SiH(NMe2)3 adsorbed on Ir(111), with a quarter layer of O in fcc hollows (2×2), intact molecule, surface coverage 0.98 nm^-2
functional: rev-vdW-DF2
remark: at best metastable, as a reacted form is lower in r2SCAN+rVV10
shortest bond from adsorbate H to surface Ir: 1.73 Å